Computed values

At the r²SCAN level, the 121Sb Mössbauer spectrum of Sr3AgSbO6 (space group R-3c) shows a Sb isomer shift δ (vs. InSb) of 7.67 mm/s, a Sb quadrupole interaction eQV_zz of -0.66 mm/s, an electric field gradient Vzz at Sb of 1.49 ×10²¹ V/m² and an EFG asymmetry parameter η at the Sb site of 0.00.
At the r²SCAN+rVV10 level, the 121Sb Mössbauer spectrum of SrZnSbBr (space group R-3m) shows a Sb isomer shift δ (vs. InSb) of 1.40 mm/s, a Sb quadrupole interaction eQV_zz of 2.95 mm/s, an electric field gradient Vzz at Sb of -6.72 ×10²¹ V/m² and an EFG asymmetry parameter η at the Sb site of 0.00.
At the r²SCAN+rVV10 level, the 121Sb Mössbauer spectrum of SnSb (space group I4mm) shows a Sb isomer shift δ (vs. InSb) of -1.15 mm/s, a Sb quadrupole interaction eQV_zz of 3.86 mm/s, an electric field gradient Vzz at Sb of -8.81 ×10²¹ V/m² and an EFG asymmetry parameter η at the Sb site of 0.00.
According to r²SCAN, the 121Sb Mössbauer spectrum of V2Co2GaSb (space group I-42d) has a Sb isomer shift δ (vs. InSb) of 3.02 mm/s, a Sb quadrupole interaction eQV_zz of -1.22 mm/s, an electric field gradient Vzz at Sb of 2.78 ×10²¹ V/m² and an EFG asymmetry parameter η at the Sb site of 0.00.
At the r²SCAN level, the 121Sb Mössbauer spectrum of NaCdSbS3 (space group C2/c) shows a Sb isomer shift δ (vs. InSb) of -4.21 mm/s, a Sb quadrupole interaction eQV_zz of 10.99 mm/s, an electric field gradient Vzz at Sb of -25.1 ×10²¹ V/m² and an EFG asymmetry parameter η at the Sb site of 0.32.
At the r²SCAN level, the 121Sb Mössbauer spectrum of Mn13Al4Sb2Si2O28 (space group C2/m) shows a Sb isomer shift δ (vs. InSb) of 7.50 mm/s, a Sb quadrupole interaction eQV_zz of 2.55 mm/s and an electric field gradient Vzz at Sb of -5.81 ×10²¹ V/m².
According to r²SCAN, the 121Sb Mössbauer spectrum of NdPdSb (space group P63/mmc) has a Sb isomer shift δ (vs. InSb) of 2.17 mm/s, a Sb quadrupole interaction eQV_zz of 3.38 mm/s, an electric field gradient Vzz at Sb of -7.71 ×10²¹ V/m² and an EFG asymmetry parameter η at the Sb site of 0.00.
At the r²SCAN level, the 121Sb Mössbauer spectrum of Sr2NdSbO6 (space group P21/c) shows a Sb isomer shift δ (vs. InSb) of 8.18 mm/s, a Sb quadrupole interaction eQV_zz of 0.52 mm/s, an electric field gradient Vzz at Sb of 1.19 ×10²¹ V/m² and an EFG asymmetry parameter η at the Sb site of 0.98.
According to r²SCAN, the 121Sb Mössbauer spectrum of Li4AmSb2 (space group R-3m) has a Sb isomer shift δ (vs. InSb) of 1.80 mm/s, a Sb quadrupole interaction eQV_zz of -1.16 mm/s, an electric field gradient Vzz at Sb of 2.65 ×10²¹ V/m² and an EFG asymmetry parameter η at the Sb site of 0.00.
At the r²SCAN level, the 121Sb Mössbauer spectrum of Cu4Sb (space group I4/m) shows a Sb isomer shift δ (vs. InSb) of 0.78 mm/s, a Sb quadrupole interaction eQV_zz of 1.54 mm/s, an electric field gradient Vzz at Sb of -3.50 ×10²¹ V/m² and an EFG asymmetry parameter η at the Sb site of 0.00.
At the r²SCAN level, the 121Sb Mössbauer spectrum of Pd2Pt5Sb (space group Pbam) shows a Sb isomer shift δ (vs. InSb) of 1.86 mm/s, a Sb quadrupole interaction eQV_zz of 2.18 mm/s, an electric field gradient Vzz at Sb of -4.98 ×10²¹ V/m² and an EFG asymmetry parameter η at the Sb site of 0.70.
According to r²SCAN, the 121Sb Mössbauer spectrum of Rh2SiSb (space group Pmc21) has a Sb isomer shift δ (vs. InSb) of 1.55 mm/s, a Sb quadrupole interaction eQV_zz of 4.50 mm/s, an electric field gradient Vzz at Sb of -10.3 ×10²¹ V/m² and an EFG asymmetry parameter η at the Sb site of 0.85.
According to r²SCAN+rVV10, the 121Sb Mössbauer spectrum of Na3Sr2EuBiSb2 (space group Amm2) has a Sb isomer shift δ (vs. InSb) of 1.48 mm/s, a Sb quadrupole interaction eQV_zz of -0.35 mm/s, an electric field gradient Vzz at Sb of 0.80 ×10²¹ V/m² and an EFG asymmetry parameter η at the Sb site of 0.36.
According to r²SCAN, the 121Sb Mössbauer spectrum of Mg5Pd6Sb (space group Cmmm) has a Sb isomer shift δ (vs. InSb) of 2.11 mm/s, a Sb quadrupole interaction eQV_zz of -1.04 mm/s, an electric field gradient Vzz at Sb of 2.38 ×10²¹ V/m² and an EFG asymmetry parameter η at the Sb site of 0.43.
According to r²SCAN+rVV10, the 121Sb Mössbauer spectrum of Cs2RbGaSb2 (space group Ibam) has a Sb isomer shift δ (vs. InSb) of 0.48 mm/s, a Sb quadrupole interaction eQV_zz of 11.62 mm/s, an electric field gradient Vzz at Sb of -26.5 ×10²¹ V/m² and an EFG asymmetry parameter η at the Sb site of 0.34.
At the r²SCAN level, the 121Sb Mössbauer spectrum of TlGeSbO6 (space group P-31c) shows a Sb isomer shift δ (vs. InSb) of 8.05 mm/s, a Sb quadrupole interaction eQV_zz of -2.46 mm/s, an electric field gradient Vzz at Sb of 5.62 ×10²¹ V/m² and an EFG asymmetry parameter η at the Sb site of 0.00.